Simulation summary

Q: What does r2SCAN+rVV10 give for a freestanding (101)-oriented tetragonal HfO2 (P42/nmc) thin film with a thickness of 5 cation layers (hkl for a 3.6 × 3.6 × 5.2 Å cell, ε_biax = -3%, bare) (remark: not checked against measurements)?
A: The mean QTAIM charge of the cations in cation plane 1 from the surface (top and bottom averaged) is 2.67 e, the mean QTAIM charge of the cations in cation plane 2 from the surface (top and bottom averaged) is 2.68 e and the mean QTAIM charge of the cations in cation plane 3 from the surface (top and bottom averaged) is 2.67 e.

Task: estimate the r2SCAN+rVV10 result for a freestanding (111)-oriented monoclinic Hf0.5Zr0.5O2 (P21/c) thin film with a thickness of 5 cation layers (Hf and Zr ordered on alternating planes, unpassivated) (remark: not checked against measurements).
Answer: mean QTAIM charge of the cations in cation plane 1 from the surface (top and bottom averaged) 2.62 e, mean QTAIM charge of the cations in cation plane 2 from the surface (top and bottom averaged) 2.67 e and mean QTAIM charge of the cations in cation plane 3 from the surface (top and bottom averaged) 2.66 e

Q: What does r2SCAN+rVV10 give for a free-standing ZrO2 slab (parent phase: polar orthorhombic Pca21, orientation: (110), cation layers: 8) (polar axis [001], NH3-covered surfaces (1 NH3/37 Å² each)) (remark: not checked against measurements)?
A: The mean QTAIM charge of the cations in cation plane 1 from the surface (top and bottom averaged) is 2.64 e, the mean QTAIM charge of the cations in cation plane 2 from the surface (top and bottom averaged) is 2.66 e, the mean QTAIM charge of the cations in cation plane 3 from the surface (top and bottom averaged) is 2.68 e and the mean QTAIM charge of the cations in cation plane 4 from the surface (top and bottom averaged) is 2.68 e.